Simulation summary

Task: estimate the DFT (r2SCAN) result for HfZrCuSi4 [Cmcm].
Answer: electrons per atom (filled shells, Hf 5d) 3.4, band centre from the Fermi level (filled shells, Hf 5d) -3.15 eV, electrons per atom (filled shells, Zr 4d) 3.4, band centre from the Fermi level (filled shells, Zr 4d) -2.38 eV, electrons per atom (filled shells, Cu 3d) 9.7 and band centre from the Fermi level (filled shells, Cu 3d) -3.68 eV

Q: What does DFT (r2SCAN) give for Ca2Ni4PtAs3 [P-4m2]?
A: The electrons per atom (filled shells, As 4p) is 4.1 and the band centre from the Fermi level (filled shells, As 4p) is -4.24 eV.

Q: What does DFT (r2SCAN) give for Na8VAs4 [Fd-3m]?
A: The electrons per atom (filled shells, V 3d) is 3.8, the band centre from the Fermi level (filled shells, V 3d) is -1.99 eV, the electrons per atom (filled shells, As 4s) is 1.7, the band centre from the Fermi level (filled shells, As 4s) is -10.23 eV, the electrons per atom (filled shells, As 4p) is 4.5 and the band centre from the Fermi level (filled shells, As 4p) is -2.11 eV.

Q: What does DFT (r2SCAN) give for AcSnSbO6 [P-31c]?
A: The electrons per atom (filled shells, O 2p) is 5.0 and the band centre from the valence band top (filled shells, O 2p) is -1.75 eV.

Task: estimate the DFT (r2SCAN) result for Zr2Ru5ZnB2 [P4/mbm].
Answer: electrons per atom (filled shells, B 2p) 2.4 and band centre from the Fermi level (filled shells, B 2p) -3.94 eV

Q: What does DFT (r2SCAN) give for BaNiAl9 [P63/mmc]?
A: The electrons per atom (filled shells, Ba 5p) is 5.9, the band centre from the Fermi level (filled shells, Ba 5p) is -13.78 eV, the electrons per atom (filled shells, Ni 3d) is 8.9, the band centre from the Fermi level (filled shells, Ni 3d) is -3.04 eV, the electrons per atom (filled shells, Al 3p) is 2.2 and the band centre from the Fermi level (filled shells, Al 3p) is -3.81 eV.

Q: What does DFT (r2SCAN) give for Mg3Pd4In [I4/mmm]?
A: The electrons per atom (filled shells, Pd 4d) is 9.6, the band centre from the Fermi level (filled shells, Pd 4d) is -3.22 eV, the electrons per atom (filled shells, In 5s) is 1.3, the band centre from the Fermi level (filled shells, In 5s) is -6.37 eV, the electrons per atom (filled shells, In 5p) is 2.6 and the band centre from the Fermi level (filled shells, In 5p) is -3.32 eV.

Task: estimate the DFT (r2SCAN) result for MgAu6Zn2 [P-3m1].
Answer: electrons per atom (filled shells, Au 5d) 9.8, band centre from the Fermi level (filled shells, Au 5d) -4.73 eV, electrons per atom (filled shells, Zn 3d) 10 and band centre from the Fermi level (filled shells, Zn 3d) -7.75 eV